PBE predicts that a neutral Ge vacancy (site 1 of 4) in W5Ge4Si6 (P1) (30-atom cell) has a density of states within about 0.4 eV of the Fermi level of 0.316 states/eV per atom.

PBEsol predicts that a neutral missing S atom in a sheet of tungsten disulfide (simulation box of 36 atoms) has an ionization energy of 5.79 eV.

PBE predicts that delafossite LaCuO2(10-10) (6.7 Å thick film) has a theoretical smallest direct gap of 0.209 eV.

PBE gives AlGaIn2O6 (R3, rhombohedral) a mean electron effective mass of 0.21 m_e.

HSE06 predicts that a neutral In-on-Sc antisite (site 3 of 3) in ScInN2 (Pmm2, orthorhombic) (simulation box of 24 atoms) has a theoretical widest gap near the Fermi level of 2.450 eV and a theoretical gap between filled and empty levels of 2.450 eV.

r²SCAN predicts that Ti2NbN3(001) (I4/mmm, tetragonal) (19.2 Å thick film) has a density of states within about 0.2 eV of the Fermi level of 0.418 states/eV per atom.

SevenNet-l3i5+D3(BJ) (machine-learned potential) gives a sheet of MoSTe (P63mc) (1 layer) a cleavage energy of 0.57 J/m2.

r²SCAN predicts that a thin (100)-oriented layer of Ta4NbC5 (film thickness ~9 Å, {211}-oriented with respect to the parent cubic axes, Hf in place of the outermost Ta) has a density of states within about 0.2 eV of the Fermi level of 0.371 states/eV per atom.